First-principles data

Compound  Case  Method  Remark  Result
interstitial nitrogen in the asymmetric Σ75 52.2° grain boundary (3 -4 0)/(2 -11 10) of body-centred cubic molybdenum  position 3 in the MLIP stability order of 147 sites (most stable = 1), coverage of 0.67 solute atoms per nm²  PBEsol + Landauer transport  the same calculation in r2SCAN missed its lab check on pure metals' clean boundaries  specific resistance added to the clean boundary's 0.012 fΩ m²; specific resistance 0.918 fΩ m²; mean electron reflection probability (incident from the (3 -4 0) grain) 53.1 %; mean electron reflection probability (incident from the (2 -11 10) grain) 52.4 %; Landauer conductance per area 0.5745 ×10¹⁵ S/m²
aluminum at a Σ5 (001) twist grain boundary in face-centered cubic copper  substitutional at Cu site, 1.56 solute atoms/nm²  LAK + Landauer transport  the same calculation in r2SCAN missed its lab check on pure metals' clean boundaries; may not be converged  specific resistance added to the clean boundary's 0.014 fΩ m²; specific resistance 0.170 fΩ m²; mean electron reflection probability 15.8 %; Landauer conductance per area 0.9293 ×10¹⁵ S/m²
H at the (11-21)[1-100] symmetric tilt grain boundary in hcp Ru  interstitial, 2.39 solute atoms per nm²  LAK + Landauer transport  the same calculation in r2SCAN missed its lab check on pure metals' clean boundaries; the solute hardly binds there; the solute's site lies off the boundary plane  specific resistance added to the clean boundary's 0.026 fΩ m²; specific resistance 0.424 fΩ m²; mean electron reflection probability 40.0 %; Landauer conductance per area 0.9433 ×10¹⁵ S/m²